- Si(111)–SiO2 interface model 2, Si atom (bonded to 4 Si at 2.35 to 2.37 Å; 1.7 Å into the Si from the interface) in a stack: r2SCAN ΔSCF on HSE06 geometries (remark: atoms' shifts narrowly missed their lab check; one small model of the interface; the frozen core made Si's shifts 12% too large in test molecules) core-level Si 2p binding-energy shift (relative to the mean line inside the Si) -0.17 eV
- Si, Te substitutional (TeSi), charge 0, atom: Si with 3 Si at 2.34 Å and 1 Te at 2.64 Å, 2.6 Å from the defect: HSE06 ΔSCF on r2SCAN geometries (remark: such values missed their lab check; one k-point can split like atoms by about 0.3 eV; the frozen core may make Si's shifts 10 to 20% too large; less sure, as charge may have moved towards the hole) core-level Si 2p binding-energy shift (relative to the perfect crystal) 0.25 eV
- SiO2/4H-SiC(11-20), Si atom (bonded to 4 C at 1.70 to 1.89 Å; bonded to the added C; 5.0 Å into the 4H-SiC from the interface) at interstitial C (charge -2; 6.5 Å into the 4H-SiC from the interface) in a stack: HSE06 ΔSCF (remark: atoms' shifts narrowly missed their lab check; one small model of the interface; the frozen core made Si's shifts 12% too large in test molecules) core-level Si 2p binding-energy shift (relative to the mean line inside the 4H-SiC without the defect) -2.09 eV